Simulation summary

compound & space group & functional & unscreened Drude ħω_p [eV] & smallest principal Drude plasma energy ħω_p [eV] & first (lowest) plasmon energy [eV] & plasmonic figure of merit −ε′/ε″ at 633 nm & solar-weighted absorptance of an optically thick sample [%] & daylight transmittance of a 10 nm film [%] \\
\hline
Rh-Pt-Zn compound Rh$_2$PtZn$_3$ & P4/mmm & r²SCAN & 5.93 & 5.26 & 19.24 & 0.15 & 37 & 26 \\